Simulation summary

According to r²SCAN, an O atom (bonded to 3 Ga; 3.29 Å from the defect) at an O vacancy (charge 0; the missing O was bonded to 2 Ga and 1 Zn; nearest metals Ga at 1.4 Å, Zn at 1.7 Å, Ga at 1.8 Å, Zn at 3.3 Å and Ga at 3.5 Å) in non-crystalline Ga-Zn oxide of metal composition Ga:Zn = 2:1 (remark: such values missed their lab check; a learned potential made the glass) has a ¹⁷O QCC (C_Q) of 5.06 MHz and an asymmetry ηQ of the quadrupole coupling tensor of 0.59. According to HSE06 on r2SCAN geometries, an O atom (bonded to 2 In and 1 Ga at 1.91 to 2.17 Å) in amorphous In-Ga-Zn oxide (In:Ga:Zn = 3:2:1) (defect-free, quenched sample 5) (remark: such values missed their lab check; a learned potential made the glass) has a ¹⁷O QCC (C_Q) of 2.32 MHz. At the HSE06 on r2SCAN geometries level, an O atom (bonded to 4 In; 2.98 Å from the defect) at an O vacancy (charge +2; the missing O was bonded to 3 In and 1 Zn; nearest metals In at 2.3 Å, In at 2.3 Å, In at 2.6 Å, Zn at 2.7 Å and In at 3.3 Å) in amorphous In-Zn oxide (In:Zn = 2:1) (remark: such values missed their lab check; a learned potential made the glass; includes a lasting rearrangement of the glass; the sign means little, as η is near 1) shows a ¹⁷O QCC (C_Q) of 1.33 MHz. At the LAK on r2SCAN geometries level, an O atom (neighbours Ga at 1.88 Å (which has 4 O), Ga at 1.96 Å (4 O), Zn at 2.15 Å (3 O), In at 2.16 Å (5 O); 2.33 Å from the defect) at an O vacancy (charge 0; the missing O was bonded to 2 In, 1 Ga and 1 Zn; nearest metals Zn at 1.7 Å, Ga at 2.0 Å, In at 2.4 Å, In at 2.6 Å and Ga at 3.2 Å) in amorphous In-Ga-Zn-O (In:Ga:Zn = 4:1:1) (remark: such values missed their lab check; a learned potential made the glass) shows a ¹⁷O QCC (C_Q) of 2.46 MHz and an asymmetry ηQ of the quadrupole coupling tensor of 0.35. According to r²SCAN, an O atom (bonded to 1 Ga and 2 Zn; 3.57 Å from the defect) at an O vacancy (charge +2; the missing O was bonded to 4 Zn; nearest metals Zn at 1.9 Å, Zn at 2.0 Å, Zn at 2.2 Å, Zn at 2.5 Å and Zn at 3.4 Å) in amorphous In-Ga-Zn-O (In:Ga:Zn = 1:1:4) (remark: such values missed their lab check; a learned potential made the glass; includes a lasting rearrangement of the glass) has a ¹⁷O QCC (C_Q) of -3.05 MHz and an asymmetry ηQ of the quadrupole coupling tensor of 0.84. According to r²SCAN, an O atom (bonded to 1 In and 3 Ga; 2.81 Å from the defect) at interstitial H (charge +1; as a hydroxyl; nearest metals Ga at 2.4 Å, In at 2.6 Å, In at 2.7 Å, In at 2.9 Å and Ga at 3.1 Å) in non-crystalline In-Ga oxide of metal composition In:Ga = 1:2 (remark: such values missed their lab check; a learned potential made the glass) has a ¹⁷O QCC (C_Q) of -2.53 MHz and an asymmetry ηQ of the quadrupole coupling tensor of 0.81. At the LAK on r2SCAN geometries level, an O atom (bonded to 3 In and 1 Zn; 3.33 Å from the defect) at interstitial H (charge -1; as a hydroxyl; nearest metals In at 2.5 Å, In at 2.7 Å, In at 2.8 Å, In at 2.8 Å and In at 3.1 Å) in non-crystalline In-Zn oxide of metal composition In:Zn = 1:1 (remark: such values missed their lab check; a learned potential made the glass; it may ionize in a larger cell; metals trap two of the electrons, and in HSE06 such forms are almost never as stable as charge +1) shows a ¹⁷O QCC (C_Q) of -2.54 MHz. At the LAK on r2SCAN geometries level, an O atom (bonded to 3 Ga; 3.70 Å from the defect) at interstitial H (charge -1; as a hydroxyl; nearest metals Ga at 2.3 Å, Ga at 2.5 Å, Ga at 2.6 Å, Ga at 2.7 Å and Ga at 2.7 Å) in amorphous In-Ga oxide (In:Ga = 1:5) (remark: such values missed their lab check; a learned potential made the glass; metals trap two of the electrons, and in HSE06 such forms are almost never as stable as charge +1; includes a lasting rearrangement of the glass) shows a ¹⁷O QCC (C_Q) of 6.09 MHz. According to r²SCAN, an O atom (bonded to 2 Ga and 2 Zn; 3.99 Å from the defect) at an O vacancy holding one H (charge -1; as H on metal; the missing O was bonded to 2 In, 1 Ga and 1 Zn; nearest metals In at 1.8 Å, In at 2.2 Å, Ga at 2.4 Å, Zn at 2.8 Å and Zn at 3.4 Å) in amorphous In-Ga-Zn-O (In:Ga:Zn = 2:1:3) (remark: such values missed their lab check; a learned potential made the glass; it may ionize in a larger cell; metals trap two of the electrons, and in HSE06 such forms are almost never as stable as charge +1; includes a lasting rearrangement of the glass) has a ¹⁷O QCC (C_Q) of 2.16 MHz and an asymmetry ηQ of the quadrupole coupling tensor of 0.05. At the HSE06 on r2SCAN geometries level, an O atom (bonded to 4 In at 2.06 to 2.44 Å) in amorphous In2O3 (defect-free, quenched sample 6) (remark: such values missed their lab check; a learned potential made the glass) shows a ¹⁷O QCC (C_Q) of -2.47 MHz. At the r²SCAN level, an O atom (bonded to 3 In and 1 Zn; to 3 In without the defect; 3.63 Å from the defect) at interstitial H (charge -1; as a hydroxyl; nearest metals In at 2.5 Å, In at 2.7 Å, In at 2.8 Å, Ga at 2.8 Å and Ga at 2.9 Å) in amorphous In-Ga-Zn-O (In:Ga:Zn = 10:1:1) (remark: such values missed their lab check; a learned potential made the glass; it may ionize in a larger cell; metals trap two of the electrons, and in HSE06 such forms are almost never as stable as charge +1) shows a ¹⁷O QCC (C_Q) of 3.78 MHz and an asymmetry ηQ of the quadrupole coupling tensor of 0.79. At the HSE06 on r2SCAN geometries level, an O atom (bonded to 3 Ga; 3.62 Å from the defect) at interstitial H (charge +1; as a hydroxyl; nearest metals Ga at 2.3 Å, Ga at 2.4 Å, Ga at 2.7 Å, Ga at 3.0 Å and Ga at 3.0 Å) in amorphous In-Ga-Zn-O (In:Ga:Zn = 1:4:1) (remark: such values missed their lab check; a learned potential made the glass) shows a ¹⁷O QCC (C_Q) of 4.87 MHz. At the r²SCAN level, an O atom (bonded to 3 Ga at 1.87 to 1.95 Å) (the lower in coupling of 2 such) in non-crystalline Ga-Zn oxide of metal composition Ga:Zn = 5:1 (non-defective cell, melt-quench realization 3) (remark: such values missed their lab check; a learned potential made the glass; the sign means little, as η is near 1) shows a ¹⁷O QCC (C_Q) of 4.65 MHz and an asymmetry ηQ of the quadrupole coupling tensor of 0.97. At the r²SCAN level, an O atom (bonded to 2 In and 2 Ga at 1.97 to 2.21 Å) in non-crystalline In-Ga oxide of metal composition In:Ga = 1:1 (non-defective cell, melt-quench realization 6) (remark: such values missed their lab check; a learned potential made the glass) shows a ¹⁷O QCC (C_Q) of 1.86 MHz and an asymmetry ηQ of the quadrupole coupling tensor of 0.74. At the r²SCAN level, an O atom (bonded to 1 In and 3 Zn; 2.81 Å from the defect) at an O vacancy with one H 2.1 Å away (charge -1; as H on metal; the missing O was bonded to 2 Ga and 1 Zn; the metals nearest to the vacant site are Ga at 1.4 Å, Ga at 1.4 Å, Zn at 1.9 Å, Ga at 3.8 Å and In at 3.8 Å) in a-InGaZnO4 (low density, 5.24 g/cc) (remark: such values missed their lab check; a learned potential made the glass; metals trap two of the electrons, and in HSE06 such forms are almost never as stable as charge +1) shows a ¹⁷O QCC (C_Q) of 1.02 MHz and an asymmetry ηQ of the quadrupole coupling tensor of 0.84. According to HSE06 on r2SCAN geometries, an O atom (neighbours Ga at 1.88 Å (which has 3 O), Zn at 1.89 Å (4 O), In at 2.12 Å (5 O); 3.48 Å from the defect) at an O vacancy holding one H (charge -1; as H on metal; the missing O was bonded to 1 In and 2 Ga; nearest metals Ga at 1.7 Å, Ga at 2.1 Å, Ga at 2.5 Å, In at 3.2 Å and In at 3.4 Å) in amorphous In-Ga-Zn-O (In:Ga:Zn = 1:2:1) (remark: such values missed their lab check; a learned potential made the glass; metals trap two of the electrons, and in HSE06 such forms are almost never as stable as charge +1; includes a lasting rearrangement of the glass) has a ¹⁷O QCC (C_Q) of 4.89 MHz and an asymmetry ηQ of the quadrupole coupling tensor of 0.35.